In₂BeSe₄ in I-42m was studied in r2SCAN, where its binding energy of a hydrogen-like donor equals 23.9 meV, its orbital radius of a hydrogen-like donor equals 29.7 Å and its static permittivity that screens a point charge equals 10.2.
Within r2SCAN+rVV10, ordered ZnTe₀.₂Se₀.₈ in R3m is found to have a binding energy of a hydrogen-like donor of 18.9 meV, an orbital radius of a hydrogen-like donor of 39.4 Å and a static permittivity that screens a point charge of 9.7.